Crystal & Case & Theory & Remark & Result \\
\hline
Cl/Si(001)-(2×1) with rebonded SB-type steps & reaction Ge2H6(g) + Cl* → GeH3* + GeH3Cl(g) (exchange with a surface group; the two bonds swap partners) at a surface Si atom that is rebonded to a step, surface cell area 4.73 nm² & transition-state theory on r2SCAN+rVV10 & not checked against measurements & log₁₀ of the rate of crossing the barrier from the gas, per free site, in s⁻¹, at p = 1 Torr and T = 400 °C -13.5; log₁₀ of the rate of crossing the barrier from the gas, per free site, in s⁻¹, at p = 1 Torr and T = 600 °C -10.0; log₁₀ of the rate of crossing the barrier from the gas, per free site, in s⁻¹, at p = 1 Torr and T = 800 °C -7.7; log₁₀ of the rate of crossing the barrier from the gas, per free site, in s⁻¹, at p = 1 Torr and T = 1000 °C -6.2; log10 of the surface reaction rate constant in s⁻¹, starting from the adsorbed state, at 400 °C -4.7; log10 of the surface reaction rate constant in s⁻¹, starting from the adsorbed state, at 600 °C -0.8 \\
otherwise H-passivated Si(001)-2×1 surface & reaction C2H4(g) → C2H4* (addition to dangling bonds; one C atom bonds to each site) at the two atoms of one dimer (bare Ge and bare Ge), surface cell area 2.36 nm² & transition-state theory on ωB97M-V//r2SCAN+rVV10 & r2SCAN+rVV10 missed its lab check on barriers & log₁₀ of the rate of crossing the barrier from the gas, per free site, in s⁻¹, at p = 1 Torr and T = 400 °C 2.5; log₁₀ of the rate of crossing the barrier from the gas, per free site, in s⁻¹, at p = 1 Torr and T = 600 °C 2.4; log₁₀ of the rate of crossing the barrier from the gas, per free site, in s⁻¹, at p = 1 Torr and T = 800 °C 2.4; log₁₀ of the rate of crossing the barrier from the gas, per free site, in s⁻¹, at p = 1 Torr and T = 1000 °C 2.4; log10 of the surface reaction rate constant in s⁻¹, starting from the adsorbed state, at 400 °C 8.3; log10 of the surface reaction rate constant in s⁻¹, starting from the adsorbed state, at 600 °C 9.2 \\
α-cristobalite SiO2(101) with 4.9 single silanols per nm² & reaction O-SiMe2(NMe2)* + H2 → O-SiHMe2* + HNMe2 (co-reactant's ligand exchange; following O-H* + SiMe2(NMe2)2 → O-SiMe2(NMe2)* + HNMe2; the grafted Si is bonded to one O of the surface), 1.63 nm² cell & transition-state theory on ωB97M-V//r2SCAN+rVV10 with a CCSD(T) cluster correction & r2SCAN+rVV10 missed its lab check on barriers & log₁₀ of the rate of crossing the barrier from the gas, per free site, in s⁻¹, at p = 1 Torr and T = 100 °C -26.0; log₁₀ of the rate of crossing the barrier from the gas, per free site, in s⁻¹, at p = 1 Torr and T = 200 °C -19.8; log₁₀ of the rate of crossing the barrier from the gas, per free site, in s⁻¹, at p = 1 Torr and T = 300 °C -15.7; log₁₀ of the rate of crossing the barrier from the gas, per free site, in s⁻¹, at p = 1 Torr and T = 400 °C -12.8 \\